Calculated properties

Rh2PdAl (space group I4/mmm)
functional: RPA@r²SCAN
enthalpy of formation: -0.4 eV atom⁻¹

Ta2TiVN4 (space group #99)
functional: DFT-HSE06
remark: doubtful: it includes the strain energy of another functional's geometry
enthalpy of formation: -1.2 eV atom⁻¹

TaB2 (space group P63/mmc)
functional: DFT-HSE06
enthalpy of formation: -0.8 eV atom⁻¹
measured: TaB2 (P6/mmm): formation enthalpy = -209.3 kJ/mol (298 K)

Ti2Ir2Rh3Pt (space group #69)
functional: DFT-HSE06
enthalpy of formation: -0.9 eV atom⁻¹

CsTlSe (space group #129)
functional: DFT-r2SCAN
enthalpy of formation: -0.9 eV atom⁻¹

CoIn2SnBi (space group #156)
functional: revTPSS
remark: doubtful: it includes the strain energy of another functional's geometry
enthalpy of formation: 0.2 eV atom⁻¹

Ir3Ga (space group I4/mcm)
functional: PET-OMAD-S (machine-learned potential)
enthalpy of formation: -0.1 eV atom⁻¹

CdGa2SiO6 (space group #164)
functional: rVV10
enthalpy of formation: -1.7 eV atom⁻¹

TiNbAl4 (space group #38)
functional: DFT-PBEsol
enthalpy of formation: -0.4 eV atom⁻¹

Sn8CSi (space group #82)
functional: r²SCAN+SOC
enthalpy of formation: 0.3 eV atom⁻¹

Pd2AuInSn (space group #156)
functional: SCAN
remark: doubtful: it includes the strain energy of another functional's geometry
enthalpy of formation: -0.4 eV atom⁻¹

VIr3 (space group P63/mmc)
functional: DFT-HSE06
remark: doubtful: it includes the strain energy of another functional's geometry
enthalpy of formation: -0.6 eV atom⁻¹